[ωB97M-V//PBE0-D3(BJ)] the gas-phase reaction Si(nPr)Cl3 + NH3 → SiCl3(NH2) + C3H8 (remark: not checked against measurements; the barrier from the reactants' complex may be much higher): one-step enthalpic barrier at 298 K, measured from the isolated reactants = 207.8 kJ mol⁻¹, single-step Gibbs energy of the transition state relative to separated reactants at 298 K and 1 bar = 254 kJ mol⁻¹, single-step Gibbs energy of the transition state relative to separated reactants at 500 K and 1 bar = 285 kJ mol⁻¹, single-step Gibbs energy of the transition state relative to separated reactants at 700 K and 1 bar = 315 kJ mol⁻¹
[PBE0-D3(BJ)//ωB97X-D3(BJ)] cleavage of the Sn(CF3)–H bond in gas-phase SnH(CF3) (remark: not checked against measurements): BDE(0 K) = 2.49 eV